Simulation summary

## gas-phase reaction GaCl2(OPh) → GaCl2 + OPh
r2SCAN-D4//PBE0-D3(BJ) results
remark: not checked against measurements
DH_298 (bond dissociation enthalpy): 265.0 kJ mol⁻¹

## amorphous indium gallium zinc oxide with an atomic ratio of In:Ga:Zn = 4:1:1, In atom (bonded to 6 O; 3.66 Å from the defect) at an O vacancy holding one H (charge -1; as H on metal; the missing O was bonded to 3 In and 1 Zn; nearest metals Zn at 1.6 Å, In at 2.1 Å, In at 2.2 Å, In at 3.6 Å and In at 3.7 Å)
DFT (r2SCAN) results
remark: not checked against measurements; a learned potential made the glass; it may ionize in a larger cell; metals trap two of the electrons, and in HSE06 such forms are almost never as stable as charge +1; includes a lasting rearrangement of the glass; without the cell's charged background, about 0.2 eV higher per unit of positive charge; with the core hole its sign may differ
In 1s XPS binding energy shift (initial-state approximation) referenced to the mean of all In sites in the defect-free film: -0.58 eV
In 1s BE shift (initial state only, same atom, defective minus pristine): -0.44 eV